Computed values

zinc metasilicate (C2/m, No. 12)
functional: MACE-MPA-0 (machine-learned potential)
G_VRH: 53.55 GPa
Young's modulus (Voigt–Reuss–Hill average): 145.0 GPa

ordered Ba0.75Sr0.25Pb (Cm, No. 8)
functional: PET-OMat-S (machine-learned potential)
G_VRH: 12.19 GPa
Young's modulus (Voigt–Reuss–Hill average): 31.18 GPa
maximum phonon frequency at Γ (simulation cell): 98.28 cm^-1
E_mix (ref. BaPb and SrPb, both Cmcm): 7.346 meV per atom
polycrystalline Poisson's ratio ν (Hill average): 0.280
aggregate compressional wave velocity VP: 2.453 km/s

ordered GaSb0.75As0.25 (P-43m, No. 215)
functional: CHGNet 0.3.0 (machine-learned potential)
G_VRH: 6.65 GPa
Young's modulus (Voigt–Reuss–Hill average): 18.76 GPa
E_mix (ref. GaAs and GaSb, both F-43m): -5.450 meV per atom
polycrystalline Poisson's ratio ν (Hill average): 0.410
estimated Vickers hardness (empirical correlation): 1.004 GPa
aggregate compressional wave velocity VP: 2.879 km/s

CaMnFeAs2 (I-4m2, No. 119)
functional: SevenNet-l3i5 (machine-learned potential)
remark: doubtful: it relaxed to a cell whose proportions differ from the given one's by over 8%
G_VRH: 26.50 GPa
Young's modulus (Voigt–Reuss–Hill average): 71.08 GPa
elastic stiffness constant C11: 151.4 GPa
elastic stiffness constant C12: 59.57 GPa
elastic stiffness constant C13: 58.03 GPa
elastic stiffness constant C33: 71.76 GPa